DFT results

## formation of CHOH* and O* from HCOOH* on the Ru(0001) slab with Cp preadsorbed at a surface density of 1.9 nm⁻², surface cell area 1.59 nm²
optB88-vdW//rev-vdW-DF2 results
remark: the same calculation in rev-vdW-DF2 missed its lab check on clean surfaces' barriers; any barrier to entering the layer is left out
E_TS relative to the gas-phase reactant: -0.05 eV

## formation of CH2* and O* from HCHO* on the Mo(110) slab with Cp preadsorbed at a surface density of 2.3 nm⁻², surface cell area 1.75 nm²
r2SCAN+rVV10//rev-vdW-DF2 results
remark: the same calculation in rev-vdW-DF2 missed its lab check on clean surfaces' barriers; any barrier to entering the layer is left out
E_TS relative to the gas-phase reactant: -2.12 eV